DFT results

crystal; system; method; remark; log10(r_net / s⁻¹) per site at 150 °C, competing reactions neglected; log10(r_net / s⁻¹) per site at 250 °C, competing reactions neglected; log10(r_net / s⁻¹) per site at 350 °C, competing reactions neglected
amorphous HfO2 with 6.7 OH per nm²; "reaction O-H* + HfCl4 → O-HfCl3* + HCl at a full inhibitor layer of 1-hexyne (bound by BuCCH + OH* → C6H9* + H2O; 5.0 per nm²), less one molecule per cell,, 1.19 nm² cell, gas at 10 Pa"; transition-state theory on r2SCAN+rVV10; "not checked against measurements; from a constrained structure, not a true saddle; one patch of a glass that a learned potential made; the separated products may be too high; the true top may be higher; with estimated vibrations"; 3.6; 2.8; 2.1